Calculated properties

formula, symmetry, functional, result, observed
SrHf2Se4, P2/m, "r2SCAN+rVV10, for the best-conducting or the mean polarisation", energy of the lowest plasmon for the best-conducting or the mean polarisation 1.71 eV, -
RuLu₂CF₂, Immm, r2SCAN meta-GGA, density 9.83 g/cm³; energy above competing phases 43 meV/atom; cohesive energy 6.25 eV/atom; states at Fermi level 0.21 per eV per atom, -
IrNiSr₂O₆, C2/m, r2SCAN+U, magnetic moment 0.0 μB per atom, -
beta-SnS, Cmcm, r2SCAN meta-GGA, electron effective mass 0.25 electron masses, "SnS (orthorhombic, Pnma): electron mass 0.45 m_e (density-of-states)"